{"formula": "rhombohedral B4P3As", "sg": "R3m", "xc": "r2SCAN", "calculated VBM–CBM gap [eV]": 1.2}
{"formula": "rhombohedral W4Cr9", "sg": "R-3m", "case": "-2.4% biaxial strain in the (0001) plane, other dimensions held", "xc": "SG4", "calculated VBM–CBM gap [eV]": 0.0}
{"formula": "tetragonal Pd5Ag2Te", "sg": "I4mm", "case": "+2.4% uniaxial strain along [001], other dimensions held", "xc": "HISS", "calculated VBM–CBM gap [eV]": 0.0}
{"formula": "cubic BeIn5O8", "sg": "F-43m", "xc": "HSE06", "calculated VBM–CBM gap [eV]": 0.0}
{"formula": "rhombohedral Zn5S2Se2Te", "sg": "R3m", "xc": "HSE06", "calculated VBM–CBM gap [eV]": 0.0}
{"formula": "CaLaIr3Rh", "sg": "R-3m", "xc": "HSE06", "calculated VBM–CBM gap [eV]": 0.0}
{"formula": "tetragonal Ti8AgPdZn2", "sg": "I4/mmm", "xc": "r2SCAN+D3(BJ)-ATM", "calculated VBM–CBM gap [eV]": 0.0}
{"formula": "tetragonal Ba2Ag3Se2P2", "sg": "I4/mmm", "xc": "r2SCAN", "calculated VBM–CBM gap [eV]": 0.0}
{"formula": "FeCoCd", "sg": "P3m1", "xc": "PBEsol", "calculated VBM–CBM gap [eV]": 0.0}
{"formula": "monoclinic Co3NiSe4S4", "sg": "C2/m", "xc": "HSE06", "calculated VBM–CBM gap [eV]": 0.0}
{"formula": "tetragonal Sn4GeTe5", "sg": "I4", "case": "+3% biaxial strain in the (001) plane, other dimensions held", "xc": "HSE06", "calculated VBM–CBM gap [eV]": 0.9}
{"formula": "hexagonal Fe6In2SnSb", "sg": "P-6m2", "case": "spins ferromagnetic", "xc": "optB88-vdW", "calculated VBM–CBM gap [eV]": 0.0}
{"formula": "hexagonal UAgSi", "sg": "P63/mmc", "xc": "LDA", "calculated VBM–CBM gap [eV]": 0.0}
{"formula": "tetragonal W2Ta3Ni", "sg": "P4/mmm", "case": "+2.25% shear strain between [001] and [100]", "xc": "r2SCAN+SOC", "calculated VBM–CBM gap [eV]": 0.0}
{"formula": "triclinic C20H17N3O3", "sg": "P1", "case": "at 2 GPa", "xc": "HSE06+D3", "calculated VBM–CBM gap [eV]": 4.1}
{"formula": "rhombohedral Ti3MoC3N", "sg": "R3m", "case": "-2.25% biaxial strain in the (10-10) plane", "xc": "BLYP", "calculated VBM–CBM gap [eV]": 0.0}
{"formula": "tetragonal Zr2TaMn3", "sg": "P4/mmm", "case": "-0.8% uniaxial strain along [001]", "xc": "optPBE-vdW", "calculated VBM–CBM gap [eV]": 0.0}
{"formula": "trigonal ScAl6BP8", "sg": "P3m1", "xc": "HISS+SOC", "calculated VBM–CBM gap [eV]": 1.8}
{"formula": "hexagonal Zr3IrCoNiAl3", "sg": "P-62m", "xc": "vdW-DF-C09", "calculated VBM–CBM gap [eV]": 0.0}
{"formula": "orthorhombic YPd", "sg": "Cmcm", "xc": "sX-LDA", "calculated VBM–CBM gap [eV]": 0.0}
{"formula": "orthorhombic Mg5Co6Al", "sg": "Immm", "xc": "r2SCAN+rVV10", "calculated VBM–CBM gap [eV]": 0.0}
{"formula": "ScInSeTe2", "sg": "R3m", "xc": "GAM", "calculated VBM–CBM gap [eV]": 0.4}
{"formula": "tetragonal CuMoO4", "sg": "P4/nbm", "xc": "HSE06", "calculated VBM–CBM gap [eV]": 0.0}
{"formula": "monoclinic Mg2CrTaN4", "sg": "P2/m", "case": "-0.75% uniaxial strain along [100]", "xc": "PBEsol", "calculated VBM–CBM gap [eV]": 0.0}